Simulation summary

Within hybrid DFT (HSE06), H interstitial near the Si(001) interface with HfSiO4 (6.8 Å into the amorphous HfSiO4 from interface 1, the upper (001) face of Si against HfSiO4, bonded to 1 O at charge +1, bonded to 1 Hf at charge -1, Fermi level at the VBM of Si, against H2 molecules) (remark: one site in one model; not checked against measurements) is found to have a ΔHf (q = +1) of -0.28 eV and a ΔHf (q = -1) of 1.57 eV.
Within ωB97M-V/SMD//B3LYP-D4, Ge–Sn bond oxidation in GeF3-SnH3 (GeSn model cluster) by aqueous HO2⁻ (microsolvated by 3 additional H2O, c(etchant) = 1 mol/L, oxidation in multiple steps) (remark: this method missed its lab check; another path, with a much lower barrier, may be taken instead; a lower path may exist; probably too high, as this functional overestimates saddles with a long O-O bond) is found to have a ΔE‡_elec(gas) contribution to ΔG‡ (25 °C) of 83.1 kJ/mol, an implicit solvation contribution to the free energy barrier at 25 °C of 0.6 kJ/mol, a ZPE part of the Gibbs barrier (25 °C) of -5.4 kJ/mol, a thermal enthalpy contribution to the Gibbs free energy of activation at 25 °C of -0.9 kJ/mol and an activation entropy term −TΔS‡ at 25 °C of 4.4 kJ/mol.
the metathesis reaction ZrHF3 + SiH4 → ZrH2F2 + SiH3F in the gas phase was studied in transition-state theory with Eckart tunneling on PW6B95-D3(BJ)//ωB97X-D3(BJ) (remark: not checked against measurements), where its log10 rate constant (cm3 molecule-1 s-1, 100 °C, high-P limit) equals -26.1, its log10 rate constant (cm3 molecule-1 s-1, 200 °C, high-P limit) equals -23.4, its log10 rate constant (cm3 molecule-1 s-1, 300 °C, high-P limit) equals -21.6 and its log10 rate constant (cm3 molecule-1 s-1, 400 °C, high-P limit) equals -20.3.
an intermediate of the gas-phase ligand exchange Hf(CH3O)2(CH3)2 + Al(CH3)3 → Hf(CH3O)(CH3)3 + Al(CH3O)(CH3)2 (singlet, with both the old and the new bonds) was studied in ωB97X-D3(BJ), where its distance between the Hf and O atoms whose bond is broken in the reaction equals 2.10 Å, its Mayer bond index of the Hf-O bond that the reaction cleaves equals 0.58, its distance between the Al and C atoms whose bond is broken in the reaction equals 2.05 Å, its Mayer bond index of the Al-C bond that the reaction cleaves equals 0.77, its r(Hf–C) for the bond made in the reaction equals 2.55 Å and its Mayer bond order of the new Hf–C bond made by the reaction equals 0.36.